With DFT-PBEsol, we obtain for PbSn3 (space group #187) an average volume per atom of 30 Å³/atom.
Calculations on CsC2N3 (space group P-62m) with DFT-r2SCAN yield an average volume per atom of 16 Å³/atom.